Ni₂AuSn (space group F-43m) by PBEsol => V/N 14.6 Å³/atom